Simulation summary

Within r2SCAN, CsAg2BrCl2 (space group Cmcm) is found to have a calculated band gap of 2.65 eV.